| Crystal | Space group | System | Method | Result |
|---|---|---|---|---|
| Ca2Zn3Al | Cm | silver dopant on a zinc site (site 1 of 3), 16.7% Ag doping | PBEsol | near-Fermi-level density of states (DOS, window half-width ≈ 0.4 eV) 0.501 states/eV per atom |
| Sc3SiN(100) surface | P4/mbm | 12.1-Å-thick slab | LDA | near-Fermi-level density of states (DOS, window half-width ≈ 0.2 eV) 0.972 states/eV per atom |
| Ga2AlP2Sb | Imm2 | - | PET-MAD-S 1.6 (machine-learned potential) | wavenumber of the lowest-lying optical phonon at the Brillouin zone centre (negative if imaginary) 78.83 cm⁻¹ |
| titanite-type CaAlSiO4F | - | germanium dopant on an aluminum site, 1 out of 6 | TASK | total spin magnetic moment of the cell 1 μ_B; largest atomic spin magnetic moment 0.481 μ_B |